Compound  Symmetry  System  Method  Remark  Result
Cd₂Sn₂MgS₅  Imm2, no. 44  -0.8% (010) biaxial strain  LDA  -  DOS within ~0.2 eV of EF 0.135 states/eV per atom; strain energy 1.479 meV atom⁻¹; mean in-plane normal stress in the tension-positive convention -1.441 GPa
CsCl-type FeTi  -  -  GGA-PBEsol  -  DOS within ~0.2 eV of EF 0.294 states/eV per atom
GaZnAg₄La₂  R3̄m, no. 166  -  GGA-PBEsol  -  DOS within ~0.2 eV of EF 0.528 states/eV per atom
NiCo₄Hf₅  P4/mmm, no. 123  +3% (001) biaxial strain  LDA  -  DOS within ~0.2 eV of EF 1.033 states/eV per atom; largest local spin magnetic moment μ_spin 0.000 μB
HfZr  P-6m2  -  GGA-PBE  -  DOS within ~0.2 eV of EF 0.909 states/eV per atom; ⟨vF⟩ 3.104 10⁵ m/s
TiCoRuSi₆  I4mm, no. 107  -  r²SCAN  -  DOS within ~0.2 eV of EF 0.434 states/eV per atom
dititanium nitride (Ti₂N)  P3̄m1, no. 164  -  GGA-PBEsol  -  DOS within ~0.2 eV of EF 1.079 states/eV per atom; ⟨vF⟩ 2.080 10⁵ m/s; intraband plasma frequency ωp (isotropic average) 3.952 eV; basal-plane Drude plasma energy ħω_p 3.807 eV; free-carrier plasma energy in the c direction 4.227 eV; product of resistivity and electron mean free path, averaged over directions 7.699 10⁻¹⁶ Ω m²
HfTi3C4  C2/m  -  revPBE  -  DOS within ~0.2 eV of EF 0.146 states/eV per atom
TaFeSe₂Te₂  P6̄m2, no. 187  -  revPBE  -  DOS within ~0.2 eV of EF 1.102 states/eV per atom; largest local spin magnetic moment μ_spin 0.006 μB
SnMoS2Se2  R3m  -  PBE+D3(BJ)  -  DOS within ~0.2 eV of EF 0.264 states/eV per atom
Ta₃HfC₄  Pm3̄m, no. 221  +3% (111) biaxial strain  GGA-PBEsol  -  DOS within ~0.2 eV of EF 0.297 states/eV per atom
LuMg  Pm3̄m, no. 221  -  r²SCAN  -  DOS within ~0.2 eV of EF 0.952 states/eV per atom; ⟨vF⟩ 4.551 10⁵ m/s
MnCuRbN₂  P4̄m2, no. 115  -  LDA  -  DOS within ~0.2 eV of EF 0.567 states/eV per atom; spin polarisation of the electronic states near the Fermi level 34.14 %; largest local spin magnetic moment μ_spin 2.650 μB
ordered Ga₀.₅Al₀.₅P₀.₅Sb₀.₅  R3m, no. 160  -  r²SCAN  -  DOS within ~0.2 eV of EF 0.020 states/eV per atom
ordered NiGe₀.₅Si₀.₅  Pmc2₁, no. 26  -  GGA-PBEsol  -  DOS within ~0.2 eV of EF 0.272 states/eV per atom
NiPtSi₂  Pmc2₁, no. 26  +3% (100) biaxial strain  GGA-PBE  -  DOS within ~0.2 eV of EF 0.298 states/eV per atom; strain energy 16.60 meV atom⁻¹; mean in-plane normal stress in the tension-positive convention 5.509 GPa
diplatinum silicide (Pt₂Si)  P6₃/mmc, no. 194  -  GGA-PBE  -  DOS within ~0.2 eV of EF 0.423 states/eV per atom
Pb2RuNbO6  P4/mmm  on the lattice of Ba2RuNbO6  PW91  -  DOS within ~0.2 eV of EF 0.279 states/eV per atom; largest local spin magnetic moment μ_spin 0.838 μB
rock-salt yttrium monosulfide  -  -  LDA  -  DOS within ~0.2 eV of EF 0.421 states/eV per atom; ⟨vF⟩ 9.377 10⁵ m/s
NbTaCN  Pmm2, no. 25  -  r2SCAN+rVV10  -  DOS within ~0.2 eV of EF 0.527 states/eV per atom; ⟨vF⟩ 3.748 10⁵ m/s
InTa₂C  P6₃/mmc, no. 194  -  PW91  -  DOS within ~0.2 eV of EF 0.427 states/eV per atom
Mn₂PBr  R3m, no. 160  -  rev-vdW-DF2  doubtful  DOS within ~0.2 eV of EF 0.543 states/eV per atom; spin polarisation of the electronic states near the Fermi level -23.77 %
TiVCo2  Pmm2  -  GGA-PBEsol  -  DOS within ~0.2 eV of EF 1.249 states/eV per atom; ⟨vF⟩ 2.337 10⁵ m/s
Pt₂LaGeSi  Pmm2, no. 25  -  GGA-PBE  -  DOS within ~0.2 eV of EF 0.531 states/eV per atom
Ni₂CoSi₆  I4/mmm, no. 139  -  LDA  -  DOS within ~0.2 eV of EF 0.171 states/eV per atom
Sr2HfRuO6  C2/m  -  PW91  -  DOS within ~0.2 eV of EF 0.293 states/eV per atom; spin polarisation of the electronic states near the Fermi level -95.24 %; largest local spin magnetic moment μ_spin 1.395 μB
Ru₄LaGdSi₄  Cmmm, no. 65  -  revPBE  -  DOS within ~0.2 eV of EF 0.491 states/eV per atom; spin polarisation of the electronic states near the Fermi level -1.55 %; largest local spin magnetic moment μ_spin 7.122 μB
Pb₂Si₂CGe₃  Pm, no. 6  with the lattice vectors of Sn₂Si₂CGe₃  r²SCAN  -  DOS within ~0.2 eV of EF 0.072 states/eV per atom
Al₂MnB₆  R3̄m, no. 166  -  GGA-PBE  -  DOS within ~0.2 eV of EF 0.342 states/eV per atom; spin polarisation of the electronic states near the Fermi level 81.60 %; largest local spin magnetic moment μ_spin 0.911 μB
Heusler MnNi2Ge  Fm-3m  +3% uniaxial strain along [001], other dimensions held  GGA-PBEsol  -  DOS within ~0.2 eV of EF 0.665 states/eV per atom; ⟨vF⟩ 4.027 10⁵ m/s; spin polarisation of the electronic states near the Fermi level -24.32 %; largest local spin magnetic moment μ_spin 3.317 μB; strain energy 4.995 meV atom⁻¹; longitudinal stress in uniaxial tension (+) or compression (−) 5.055 GPa
AlW  Cmme, no. 67  -  LDA  -  DOS within ~0.2 eV of EF 0.606 states/eV per atom; ⟨vF⟩ 4.821 10⁵ m/s
AlRu₂Nb  P4/mmm, no. 123  -  LDA  -  DOS within ~0.2 eV of EF 0.308 states/eV per atom; ⟨vF⟩ 4.516 10⁵ m/s; G_Hill 120.0 GPa; Hill Young's modulus EH 310.6 GPa; C11 409.1 GPa; C12 171.3 GPa